DFT results

crystal; space group; functional; incompressibility [GPa]
TiPdSi₂; Pmn2₁; MACE-MPA-0 (machine-learned potential); 141
AlInBPAs2; C2221; MACE-MPA-0+D3(BJ) (machine-learned potential); 77
Zn₃STe₂; P3m1; MACE-MPA-0 (machine-learned potential); 45
ordered Cd₀.₇₅Zn₀.₂₅Se; Cm; Stillinger-Weber (force field); 57